formula & case & theory & remark & transition-state energy relative to that on the clean surface, both referenced to the gas phase [eV] \\
\hline
reaction Ru(cymene)(tmm)* → Ru(CH2C(CH)CH2)(cymene)* + H* on Ru(0001) precovered with 3.8 NH per nm² & 1.59 nm² cell, cymene: p-cymene, tmm: trimethylenemethane & r2SCAN+rVV10//rev-vdW-DF2 & the same calculation in rev-vdW-DF2 missed its lab check on clean surfaces' barriers; the clean surface's value is doubtful & 0.89 \\
surface step Ir(acac)(CO)$_2$* → Ir(acac)(CO)* + CO* on Si-precovered Ir(211) (2.2 Si/nm²) & 1.82 nm² cell, acac: acetylacetonate & RPBE//rev-vdW-DF2 & it binds differently on the clean surface; the top lies below the separated reactants or products & 0.79 \\
the reaction RhCl(PF3)2* → RhCl(PF3)* + PF3* on Rh(111) precovered with 11.4 Al per nm² & 1.57 nm² cell & rev-vdW-DF2 & this method missed its lab check on clean surfaces' barriers; the surface itself rearranges; counts from the reactant's rearranged layer; the top may be too high, as its layer is in a higher form than the reactant's; the search may have missed a lower arrangement of the layer; the clean surface's value is doubtful & -0.20 \\